Simulation summary

Within PBEsol, SnGe3O8 (C222) is found to have a static dielectric constant κ of 12.3.
A neutral Al vacancy (V_Al) in Cr3Si-type triniobium aluminide (32-atom cell, Al-rich) was studied in SCAN (remark: doubtful: it includes the strain energy of another functional's geometry), where its E_form equals 4.12 eV.
A Mn substitutional on Ru (Mn_Ru) in RuNiSi4 (P4/mmm) (1 in 4) was studied in PBE, where its a equals 3.888 Å, its c equals 5.592 Å, its average distance from the impurity site to the 8 nearest atoms equals 2.381 Å and its volume change per atom equals -1.325 %.
the Ta2AsP (0 1 0) surface (Imm2) (3.4 Å film) was studied in PBEsol (remark: doubtful: the gap is so narrow that the bands may be crossed or inverted), where its computed Eg^dir equals 0.059 eV.
A neutral Te-on-In antisite in InGa3TeSe3 (P3m1) (under -0.75% of biaxial strain in the (0001) plane (on the ordered crystal's own axes), 32-atom cell, from the pure elements) was studied in PBE+D3(BJ), where its E_form equals 2.15 eV.
Within PBE0@PBE, the Si2P2O (0 1 0) surface (Cmc21) (12.7 Å film) is found to have a valence band maximum below the vacuum level of 5.99 eV.
Sc2Ge2Se2S3 (P3m1) was studied in rVV10, where its direction-averaged hole mass mh (harmonic mean) equals 0.733 m_0 and its largest normal-mode wavenumber at the simulation cell's Brillouin-zone center equals 312.8 cm⁻¹.
A neutral Ge vacancy (V_Ge) (site 4 of 7) in Sn5Ge11 (Pmm2) (32-atom cell, Sn-rich) was studied in PET-OMat-S (machine-learned potential), where its E_form equals 1.51 eV.
A neutral O vacancy (V_O) in niobium oxide diiodide (NbOI2) (P1) (32-atom cell) was studied in PBE+D3(BJ) (remark: doubtful), where its net magnetic moment of the simulation cell (spin only) equals 0.310 μ_B and its maximum local spin moment equals 0.040 μ_B.
Within PBE, a neutral Br vacancy (V_Br) in CsKPdBr4 (Pmmm) (28-atom cell) is found to have a net magnetic moment of the simulation cell (spin only) of 1 μ_B and a maximum local spin moment of 0.549 μ_B.
Within LDA, a (11-20)-oriented surface of barium disilicide (BaSi2) (P6/mmm) (10.2 Å film) is found to have a near-Fermi-level density of states (DOS, window half-width ≈ 0.2 eV) of 0.319 states/eV per atom.
MnP-type nickel monosilicide was studied in LDA, where its near-Fermi-level density of states (DOS, window half-width ≈ 0.2 eV) equals 0.240 states/eV per atom.
Within MACE-MPA-0 (machine-learned potential), Ga7AsSb6 (R3m) is found to have a VRH shear modulus G of 25.49 GPa, a Young's modulus (Voigt–Reuss–Hill average) of 65.29 GPa, a C11 of 90.45 GPa, a C12 of 32.63 GPa, a C13 of 25.57 GPa and a C33 of 98.42 GPa.
Within PBEsol, the (010) surface of MgCoF4 (Cmmm) (6.6 Å film) is found to have a net magnetic moment μ of 0.50 μ_B/atom.
Within LDA, a Pb substitutional on Al (Pb_Al) (site 2 of 2) in In3Al2NAs4 (Cm) (1 in 6) is found to have a computed electronic gap between occupied and empty levels of 0.000 eV.
Within LDA, a nanosheet of GST124 (GeSb2Te4) (R3m) (1 layer) (remark: doubtful) is found to have a valence band maximum below the vacuum level of 4.01 eV.